{"formula": "Pbca ZnSb(100) on Fd-3m Si(110), fit 2", "xc": "r2SCAN+rVV10", "work of interfacial separation [J/m2]": 1.59, "shortest nearest-neighbour distance across the interface [Å]": 2.32, "interface dipole potential [eV]": -0.447}